{"compound": "bare TiN(100) surface versus an amorphous Al2O3 surface with 7.2 OH per nm²", "system": "initial uptake of bis(cyclopentadienyl)dihydridomolybdenum with no inhibitor, precursor at 10 Pa", "method": "transition-state theory on r2SCAN+rVV10 (no better than guessing on published processes)", "remark": "this method missed its lab check on sticking probabilities; first steps on ideal surfaces, not a film's selectivity; one patch of a glass that a learned potential made; the slab has a lower form; this approach missed its lab check on selectivity; uptake on TiN(100) may be too high", "log10 of the uptake rate on TiN(100) over that on Al2O3 (150 °C)": 11.8, "log10 of the uptake rate on TiN(100) over that on Al2O3 (250 °C)": 10.5, "log10 of the uptake rate on TiN(100) over that on Al2O3 (350 °C)": 9.5}